Computed values

When NiMnCu$_{4}$Ge$_{2}$S$_{8}$ (Amm2) is calculated with DFT (PBEsol), the mean distance from Ni to its 4 nearest neighbours is 2.194 Å.